According to vdW-DF3-opt2, CdO (space group Fm-3m) (-1.5% uniaxial strain along [001]) has an electronic density of states near the Fermi level (within about 0.2 eV) of 0.213 states/eV per atom, an average vF of 2.251 10⁵ m/s, an E_strain of 1.326 meV per atom and a tension-positive uniaxial stress of -2.128 GPa.

At the PBEsol level, Sc4SnGeSe2 (space group P2/m) shows an electronic density of states near the Fermi level (within about 0.2 eV) of 0.317 states/eV per atom.

At the PBEsol level, TiTaWCo (space group F-43m) shows an electronic density of states near the Fermi level (within about 0.2 eV) of 0.477 states/eV per atom, an average vF of 2.992 10⁵ m/s, a G_Hill of 98.23 GPa, a VRH Young's modulus of 257.1 GPa, a C11 of 378.1 GPa and a C12 of 147.1 GPa.

At the HSE03 level, Ag3AsSe4 (space group P-43m) (remark: doubtful) shows an electronic density of states near the Fermi level (within about 0.2 eV) of 0.267 states/eV per atom.

At the WC level, W5V2 (space group I4/mmm) shows an electronic density of states near the Fermi level (within about 0.2 eV) of 0.510 states/eV per atom.

According to HSE06, KNaZnCdBiSb (space group P3m1) has an electronic density of states near the Fermi level (within about 0.2 eV) of 0.029 states/eV per atom.

According to vdW-DF2, Sc2Ru4GaZn (space group P4/mmm) has an electronic density of states near the Fermi level (within about 0.2 eV) of 1.239 states/eV per atom.

According to LDA, Co3CuAl2 (space group P3m1) (at 1.5 GPa) (remark: doubtful) has an electronic density of states near the Fermi level (within about 0.2 eV) of 1.003 states/eV per atom, a degree of spin polarisation around EF of -13.34 % and a largest local spin magnetic moment μ_spin of 1.037 μB.